DFT results

- AgCdGaTe2Se [Cc, no. 9], (100) in-plane biaxial strain of +3%: r2SCAN strain-induced change in total energy 13.23 meV/atom, avg. in-plane stress (+ = tension) 2.356 GPa
- zinc monosulfide [P63mc, no. 186], ε = +2.25% along [1-100], all other strain components zero: Stillinger-Weber (force field) strain-induced change in total energy 3.110 meV/atom, axial stress under uniaxial loading (tensile positive) 2.221 GPa
- K6AsBi [P-6m2, no. 187], (10-10) in-plane biaxial strain of +1%: WC strain-induced change in total energy 0.678 meV/atom, avg. in-plane stress (+ = tension) 0.258 GPa
- Pt2In intermetallic [P63/mmc, no. 194], (0001) in-plane biaxial strain of -2%: MACE-MPA-0 (machine-learned potential) strain-induced change in total energy 16.31 meV/atom, avg. in-plane stress (+ = tension) -7.846 GPa
- Hf6PtSn intermetallic [P-3, no. 147], (0001) in-plane biaxial strain of +4.5%, no out-of-plane cell relaxation: PET-OMat-S (machine-learned potential) strain-induced change in total energy 64.51 meV/atom, avg. in-plane stress (+ = tension) 9.979 GPa
- 87R-carborundum [R3m, no. 160], uniaxially strained by +0.75% along [1-100]: r2SCAN strain-induced change in total energy 0.893 meV/atom, axial stress under uniaxial loading (tensile positive) 3.691 GPa
- KNaTa2O6 [Amm2], +4.5% biaxial strain in the (001) plane: MACE-MPA-0 (machine-learned potential) strain-induced change in total energy 51.56 meV/atom, avg. in-plane stress (+ = tension) 13.28 GPa
- indium copper aluminum oxide InCuAl2O4 [P-6m2, no. 187], uniaxially strained by -2.25% along [11-20]: PBEsol strain-induced change in total energy 5.238 meV/atom, axial stress under uniaxial loading (tensile positive) -6.798 GPa
- Mg7S2Se2Te3 [R3m, no. 160], (11-20) in-plane biaxial strain of -2.25%, no out-of-plane cell relaxation: PET-OMAD-S (machine-learned potential) strain-induced change in total energy 8.750 meV/atom, avg. in-plane stress (+ = tension) -2.313 GPa
- C4H3N3 [Pc], +3% uniaxial strain along [001]: rVV10 strain-induced change in total energy 1.536 meV/atom, axial stress under uniaxial loading (tensile positive) 1.452 GPa
- barium cobalt silicide BaCo2Si [P63/mmc, no. 194], (0001) in-plane biaxial strain of -2.4%: PET-OMat-S (machine-learned potential) strain-induced change in total energy 15.47 meV/atom, avg. in-plane stress (+ = tension) -5.122 GPa
- AgAuZnSiS4 [I-4, no. 82], (001) in-plane biaxial strain of -1%: PET-OMAD-S (machine-learned potential) strain-induced change in total energy 0.888 meV/atom, avg. in-plane stress (+ = tension) -0.708 GPa
- Fe7Ni intermetallic [Pmmm, no. 47], (001) in-plane biaxial strain of -0.75%: EAM (force field) strain-induced change in total energy 1.601 meV/atom, avg. in-plane stress (+ = tension) -3.023 GPa
- pyrite-type plumbic oxide [Pa-3, no. 205], uniaxially strained by +2% along [111]: GAM strain-induced change in total energy 2.405 meV/atom, axial stress under uniaxial loading (tensile positive) 3.017 GPa
- Sb2Sc2Se3Te3 [R3m, no. 160], (0001) in-plane biaxial strain of -0.5%: rev-vdW-DF2 strain-induced change in total energy 0.443 meV/atom, avg. in-plane stress (+ = tension) -0.457 GPa
- tantalum chromium tungsten nitride Ta4CrW3N4 [I4mm, no. 107], (001) in-plane biaxial strain of +3%, no out-of-plane cell relaxation: r2SCAN (remark: doubtful) strain-induced change in total energy 51.47 meV/atom